First-principles data

With r2SCAN, we obtain for dilute-limit Cu incorporation in Ta2Nb5Co6 in R-3m, No. 166 a heat of solution of Cu of 0.01 eV, a heat of solution of Cu at saturation of 0.02 eV, a change of volume by one atom of Cu of 2.2 Å³ and an excess of the heat at saturation over that from the element of 0.02 eV.
Calculations on dilute-limit Cu incorporation in Ti4GeSi3 in P2_1/m, No. 11 with r2SCAN yield a heat of solution of Cu of 0.88 eV, a heat of solution of Cu at saturation of 1.00 eV, a change of volume by one atom of Cu of 0.8 Å³ and an excess of the heat at saturation over that from the element of 0.12 eV.
Calculations on dilute-limit Cu incorporation in D0a NbPt3 with r2SCAN yield a heat of solution of Cu of -0.22 eV, a heat of solution of Cu at saturation of -0.11 eV, a change of volume by one atom of Cu of -2.7 Å³ and an excess of the heat at saturation over that from the element of 0.11 eV.
Calculations on dilute-limit Cu incorporation in Co25Ru4 in I-43m, No. 217 with r2SCAN yield a heat of solution of Cu of 0.32 eV, a heat of solution of Cu at saturation of 0.32 eV, a change of volume by one atom of Cu of 0.9 Å³ and an excess of the heat at saturation over that from the element of 0.00 eV.
Calculations on dilute-limit Cu incorporation in CrCo4 in I4/m, No. 87 with r2SCAN yield a heat of solution of Cu of -0.09 eV, a heat of solution of Cu at saturation of -0.09 eV, a change of volume by one atom of Cu of -0.5 Å³ and an excess of the heat at saturation over that from the element of 0.00 eV.
Calculations on a dilute Cu solute in ScHf5N5 in C2/m with r2SCAN yield a heat of solution of Cu of 2.49 eV, a heat of solution of Cu at saturation of 2.70 eV, a change of volume by one atom of Cu of -2.1 Å³ and an excess of the heat at saturation over that from the element of 0.21 eV.
Calculations on a dilute Cu solute in Nb8W2Mo in C2/m with r2SCAN yield a heat of solution of Cu of 0.49 eV, a heat of solution of Cu at saturation of 0.52 eV, a change of volume by one atom of Cu of -3.0 Å³ and an excess of the heat at saturation over that from the element of 0.03 eV.
Calculations on a dilute Cu solute in MnGe2 in I4/mcm with r2SCAN yield a heat of solution of Cu of 0.12 eV, a heat of solution of Cu at saturation of 0.17 eV and a change of volume by one atom of Cu of 2.5 Å³.
With r2SCAN, we obtain for dilute-limit Cu incorporation in Zr5C4 in R-3m, No. 166 a heat of solution of Cu of 1.31 eV, a heat of solution of Cu at saturation of 1.48 eV, a change of volume by one atom of Cu of 8.2 Å³ and an excess of the heat at saturation over that from the element of 0.16 eV.
With PBEsol, we obtain for a dilute Cu solute in NbPt in Pmma a heat of solution of Cu of 0.40 eV, a heat of solution of Cu at saturation of 0.40 eV, a change of volume by one atom of Cu of -2.2 Å³ and an excess of the heat at saturation over that from the element of 0.00 eV.
Calculations on dilute-limit Cu incorporation in Mo3N2 in R-3m, No. 166 with r2SCAN yield a heat of solution of Cu of 1.22 eV, a heat of solution of Cu at saturation of 1.22 eV, a change of volume by one atom of Cu of -2.2 Å³ and an excess of the heat at saturation over that from the element of 0.00 eV.
Calculations on a dilute Cu solute in Hf3N in R-3c with r2SCAN yield a heat of solution of Cu of 1.84 eV, a heat of solution of Cu at saturation of 2.47 eV, a change of volume by one atom of Cu of 14.3 Å³ and an excess of the heat at saturation over that from the element of 0.62 eV.
Calculations on dilute-limit Cu incorporation in Fe5Co4 in I4/mmm, No. 139 with r2SCAN yield a heat of solution of Cu of 0.56 eV, a heat of solution of Cu at saturation of 0.56 eV, a change of volume by one atom of Cu of 0.8 Å³ and an excess of the heat at saturation over that from the element of 0.00 eV.
With r2SCAN, we obtain for dilute-limit Cu incorporation in MoSi in P4/nmm, No. 129 a heat of solution of Cu of 1.33 eV, a heat of solution of Cu at saturation of 1.33 eV, a change of volume by one atom of Cu of -0.1 Å³ and an excess of the heat at saturation over that from the element of 0.00 eV.
With r2SCAN, we obtain for dilute-limit Cu incorporation in Nb7Pt in P4/mmm, No. 123 a heat of solution of Cu of 0.26 eV, a heat of solution of Cu at saturation of 0.29 eV, a change of volume by one atom of Cu of -1.5 Å³ and an excess of the heat at saturation over that from the element of 0.03 eV.
Calculations on dilute-limit Cu incorporation in Hf3CN2 in Immm, No. 71 with r2SCAN yield a heat of solution of Cu of 1.75 eV, a heat of solution of Cu at saturation of 1.75 eV, a change of volume by one atom of Cu of -0.3 Å³ and an excess of the heat at saturation over that from the element of 0.00 eV.